Calculated properties

GFN1-xTB (tight binding) predicts that Al₃P₂As (Cc) has a VRH shear modulus G of 35.25 GPa and a Young's modulus E in the Hill approximation of 90.51 GPa.
PBE gives HfMoCN (P3m1) (+3% biaxial strain in the (0001) plane) a density of electronic states g(E) within roughly 0.2 eV on either side of the Fermi level of 0.494 states/eV per atom and a Fermi velocity averaged over the Fermi surface of 3.796 10⁵ m/s.